First-principles data

Crystal  Symmetry  System  Method  Remark  Specific surface energy [J m-2]
kotulskite (PdTe)  P63/mmc  (10-10) surface, 10.8 Å film  HSE06  doubtful: it includes the strain energy of another functional's geometry  0.40
strontium telluride SrTe2  No. 140  (100)-oriented surface, film 10.4 angstroms in thickness  HSE06  -  0.39